First-principles data

[LAK ΔSCF on r2SCAN geometries] amorphous multicomponent oxide with In, Ga and Zn cations in a mole ratio of 1:3:6, O atom (of those within 4 Å) whose 1s level changes most at an O vacancy holding two H (charge 0) (remark: not checked against measurements; a learned potential made the glass; some sites include a lasting rearrangement of the glass): ΔEB(O 1s) relative to the O average in the defect-free film (mean of 8 sites) = 0.13 eV, lowest of 8 site-resolved oxygen 1s binding-energy shifts, with the oxygen mean in the defect-free film taken as zero = -0.62 eV, O 1s core-level shift (CLS) from the mean O 1s BE of the defect-free film, maximum across 8 sites = 0.65 eV, 1σ scatter in ΔEB(O 1s) over 8 sites = 0.44 eV